* monoclinic LiBa2ReN4 in P2_1/m, No. 11, temp. 300 K: r2SCAN meta-GGA κ_lat 3.1 W/mK, lattice thermal conductivity κl in the absence of isotopic disorder 3.1 W/mK, κ_lat (grain size 100 nm) 2.2 W/mK, lattice heat diffusivity 1.6 mm²/s, volumetric specific heat at constant volume 1.86 MJ/(m³ K), heat-capacity-weighted anharmonic linewidth (% of frequency) 1.8
* Ba2CuWO6 in I4/mmm: HSE06 hybrid DFT high-frequency dielectric constant ε∞ 4.56, refractive index n 2.13, birefringence magnitude 0.117, R (below Eg) 0.131, αel 17.5 Å³ per formula unit
* rhombohedral ZrSnO3 in R-3, No. 148, n-type carriers: HSE06 + SOC thermoelectric power at 600 K and a carrier density of 1e+18 cm⁻³ -768 uV/K, thermoelectric power at 600 K and a carrier density of 1e+19 cm⁻³ -570 uV/K, thermoelectric power at 600 K and a carrier density of 1e+20 cm⁻³ -371 uV/K, thermoelectric power at 600 K and a carrier density of 1e+21 cm⁻³ -172 uV/K
* rhombohedral BiInS2 in R-3m, No. 166: r²SCAN + SOC (remark: The undoped crystal's own electrons and holes change the coefficient by 10 μV/K or more up to 10²¹ per cm³ at 300 K, up to 10²¹ at 600 K and up to 10²¹ at 900 K, and the second set's often at heavier doping and lower temperature too. Those values, of which some even have their sign reversed, hang on the overlap, and on giving electrons and holes the same relaxation time. r2SCAN can close a real gap. HSE06 gives these bands no gap) equilibrium electron-hole pair density of the undoped crystal at 300 K 3.1e+21 cm^-3, equilibrium electron-hole pair density of the undoped crystal at 600 K 3.1e+21 cm^-3, equilibrium electron-hole pair density of the undoped crystal at 900 K 3.1e+21 cm^-3
* hexagonal yttrium hexacyanocobaltate in P6_3/mmc, No. 194: r2SCAN meta-GGA highest polar LO phonon frequency 2232 cm^-1
* tetragonal AgHg2InS4 in I-42m, No. 121, n-type carriers: HSE06 + SOC thermoelectric power at 300 K and a carrier density of 1e+18 cm⁻³ -215 uV/K, thermoelectric power at 300 K and a carrier density of 1e+19 cm⁻³ -73 uV/K, thermoelectric power at 300 K and a carrier density of 1e+20 cm⁻³ -22 uV/K
* tetragonal GaOF in P4_12_12, No. 92, temp. 600 K: r2SCAN meta-GGA phonon frequency below which 50% of the heat is carried 74 cm^-1, phonon frequency below which 90% of the heat is carried 221 cm^-1
* tetragonal OsGa3 in P4_2/mnm, No. 136, temp. 600 K: r2SCAN meta-GGA phonon frequency below which 50% of the heat is carried 49 cm^-1, phonon frequency below which 90% of the heat is carried 117 cm^-1
* BiCoSeO6 in P-31c, at 600 K: r²SCAN+U cubic force at classical thermal amplitudes (% of harmonic) 17, 100 × τ_4ph⁻¹/τ_total⁻¹ for heat-carrying modes 14, coherences' conductivity κC as a percentage of total lattice thermal conductivity 15
* hexagonal NaNd3GeS7 in P6_3, No. 173: r2SCAN meta-GGA (remark: without LO-TO splitting) highest Γ-point phonon frequency 425 cm^-1
* monoclinic Nd5O4(TeO3)2Cl3 in C2/m, No. 12: r2SCAN meta-GGA εs 17.6
* tetragonal BaScSe2F in P4/mmm, No. 123: r²SCAN + SOC σ/τ at zero doping and T = 600 K 1.5e-05 ×10¹⁸ per Ω m s, σ/τ at zero doping and T = 900 K 0.0019 ×10¹⁸ per Ω m s